First-principles data

Q: What does DFT (r2SCAN) give for α-lanthanum scandium borate?
A: The wavenumber of the most intense infrared band is 1232 cm-1, the band strength A of the most intense IR absorption is 4413 km/mol, the sum of infrared (IR) band intensities is 22233 km/mol and the highest LO frequency of the IR-active modes is 1426 cm-1.

Q: What does DFT (r2SCAN) give for Ba2Zn2P2O (C2/m)?
A: The wavenumber of the most intense infrared band is 174 cm-1, the band strength A of the most intense IR absorption is 1151 km/mol, the sum of infrared (IR) band intensities is 4489 km/mol and the highest LO frequency of the IR-active modes is 448 cm-1.

Q: What does DFT (PBEsol) give for gadolinium stannate (Gd$_{2}$Sn$_{2}$O$_{7}$) (Fd$\bar{3}$m)?
A: The wavenumber of the most intense infrared band is 333 cm-1, the band strength A of the most intense IR absorption is 4207 km/mol, the sum of infrared (IR) band intensities is 8521 km/mol and the highest LO frequency of the IR-active modes is 659 cm-1.

Q: What does r2SCAN and HSE06 give for MnCa$_{3}$N$_{3}$ (Cmcm)?
A: The wavenumber of the most intense infrared band is 713 cm-1, the band strength A of the most intense IR absorption is 1495 km/mol, the sum of infrared (IR) band intensities is 6626 km/mol and the highest LO frequency of the IR-active modes is 810 cm-1.

Q: What does r2SCAN+rVV10 and r2SCAN give for WMo3Se4S4 (P3m1)?
A: The wavenumber of the most intense infrared band is 293 cm-1, the band strength A of the most intense IR absorption is 148 km/mol, the sum of infrared (IR) band intensities is 253 km/mol and the highest LO frequency of the IR-active modes is 462 cm-1.

Q: What does DFT (r2SCAN) give for AuLi$_{3}$S$_{2}$ (Ibam)?
A: The wavenumber of the most intense infrared band is 331 cm-1, the band strength A of the most intense IR absorption is 670 km/mol, the sum of infrared (IR) band intensities is 2272 km/mol and the highest LO frequency of the IR-active modes is 428 cm-1.

Task: estimate the r2SCAN+U and HSE06 result for Mo$_{2}$VS$_{4}$ (C2/m).
Answer: wavenumber of the most intense infrared band 324 cm-1, band strength A of the most intense IR absorption 291 km/mol, sum of infrared (IR) band intensities 1328 km/mol and highest LO frequency of the IR-active modes 386 cm-1

Q: What does r2SCAN+U+rVV10 and HSE06 give for chalcophanite (ZnMn$_{3}$O$_{7}$·3H$_{2}$O)?
A: The wavenumber of the most intense infrared band is 460 cm-1, the band strength A of the most intense IR absorption is 5108 km/mol, the sum of infrared (IR) band intensities is 19139 km/mol and the highest LO frequency of the IR-active modes is 3590 cm-1.

Q: What does r2SCAN+U and HSE06 give for MnBa$_{2}$B$_{6}$O$_{12}$ (R$\bar{3}$)?
A: The wavenumber of the most intense infrared band is 1413 cm-1, the band strength A of the most intense IR absorption is 6858 km/mol, the sum of infrared (IR) band intensities is 16857 km/mol and the highest LO frequency of the IR-active modes is 1531 cm-1.

Task: estimate the r2SCAN+rVV10 and r2SCAN result for Ag$_{2}$GeTe$_{3}$ (Cmc2$_{1}$).
Answer: wavenumber of the most intense infrared band 182 cm-1, band strength A of the most intense IR absorption 172 km/mol, sum of infrared (IR) band intensities 577 km/mol and highest LO frequency of the IR-active modes 240 cm-1

Q: What does r2SCAN and HSE06 give for CuCa$_{2}$F$_{6}$ (Cmce)?
A: The wavenumber of the most intense infrared band is 344 cm-1, the band strength A of the most intense IR absorption is 498 km/mol, the sum of infrared (IR) band intensities is 2255 km/mol and the highest LO frequency of the IR-active modes is 568 cm-1.

Task: estimate the r2SCAN and HSE06 result for Gd2HfO5 (Pnma).
Answer: wavenumber of the most intense infrared band 229 cm-1, band strength A of the most intense IR absorption 937 km/mol, sum of infrared (IR) band intensities 6676 km/mol and highest LO frequency of the IR-active modes 772 cm-1

Task: estimate the r2SCAN+U and HSE06 result for bismuth iron oxide (BiFeO$_{3}$) (Pm).
Answer: wavenumber of the most intense infrared band 426 cm-1, band strength A of the most intense IR absorption 895 km/mol, sum of infrared (IR) band intensities 4951 km/mol and highest LO frequency of the IR-active modes 699 cm-1

Task: estimate the DFT (r2SCAN) result for ZrLaF$_{7}$ (P2$_{1}$).
Answer: wavenumber of the most intense infrared band 478 cm-1, band strength A of the most intense IR absorption 850 km/mol, sum of infrared (IR) band intensities 3777 km/mol and highest LO frequency of the IR-active modes 621 cm-1

Q: What does DFT (r2SCAN) give for Nb$_{2}$BaF$_{12}$ (P1)?
A: The wavenumber of the most intense infrared band is 622 cm-1, the band strength A of the most intense IR absorption is 546 km/mol, the sum of infrared (IR) band intensities is 4694 km/mol and the highest LO frequency of the IR-active modes is 730 cm-1.

Task: estimate the DFT (r2SCAN) result for MgHgS2 (P3m1).
Answer: wavenumber of the most intense infrared band 197 cm-1, band strength A of the most intense IR absorption 475 km/mol, sum of infrared (IR) band intensities 1510 km/mol and highest LO frequency of the IR-active modes 378 cm-1

Task: estimate the r2SCAN+rVV10 and r2SCAN result for NiGeSe$_{3}$ (C2/m).
Answer: wavenumber of the most intense infrared band 262 cm-1, band strength A of the most intense IR absorption 182 km/mol, sum of infrared (IR) band intensities 392 km/mol and highest LO frequency of the IR-active modes 316 cm-1

Q: What does r2SCAN and HSE06 give for RuGaSr$_{4}$O$_{8}$ (Cmmm)?
A: The wavenumber of the most intense infrared band is 638 cm-1, the band strength A of the most intense IR absorption is 1685 km/mol, the sum of infrared (IR) band intensities is 13351 km/mol and the highest LO frequency of the IR-active modes is 750 cm-1.

Task: estimate the DFT (r2SCAN) result for ZnBa$_{3}$Si$_{2}$ (P2$_{1}$/c).
Answer: wavenumber of the most intense infrared band 369 cm-1, band strength A of the most intense IR absorption 700 km/mol, sum of infrared (IR) band intensities 3088 km/mol and highest LO frequency of the IR-active modes 387 cm-1

Task: estimate the r2SCAN+rVV10 and r2SCAN result for MgAs$_{2}$Se$_{4}$ (R$\bar{3}$m).
Answer: wavenumber of the most intense infrared band 60 cm-1, band strength A of the most intense IR absorption 3241 km/mol, sum of infrared (IR) band intensities 5733 km/mol and highest LO frequency of the IR-active modes 310 cm-1

Q: What does r2SCAN+rVV10 and r2SCAN give for chalcostibite copper antimony disulphide?
A: The wavenumber of the most intense infrared band is 204 cm-1, the band strength A of the most intense IR absorption is 638 km/mol, the sum of infrared (IR) band intensities is 1332 km/mol and the highest LO frequency of the IR-active modes is 348 cm-1.

Task: estimate the DFT (r2SCAN) result for GaNaCs$_{2}$F$_{6}$ (R$\bar{3}$m).
Answer: wavenumber of the most intense infrared band 452 cm-1, band strength A of the most intense IR absorption 450 km/mol, sum of infrared (IR) band intensities 1790 km/mol and highest LO frequency of the IR-active modes 513 cm-1

Q: What does DFT (r2SCAN) give for Zr2PrF11 (Ibam)?
A: The wavenumber of the most intense infrared band is 473 cm-1, the band strength A of the most intense IR absorption is 1410 km/mol, the sum of infrared (IR) band intensities is 6169 km/mol and the highest LO frequency of the IR-active modes is 648 cm-1.

Task: estimate the r2SCAN+rVV10 and r2SCAN result for SnAg$_{2}$TeS$_{2}$ (Cmc2$_{1}$).
Answer: wavenumber of the most intense infrared band 355 cm-1, band strength A of the most intense IR absorption 311 km/mol, sum of infrared (IR) band intensities 1151 km/mol and highest LO frequency of the IR-active modes 372 cm-1